r2SCAN+D3(BJ) run on triclinic C5H10N10O2 in P-1, under 0.5 GPa pressure (remark: doubtful: the cell isn't fully relaxed) finished: conduction-band effective mass = 5.75 m0
PBEsol run on trigonal MgPb5Se3Te3 in P3m1 finished: conduction-band effective mass = 0.19 m0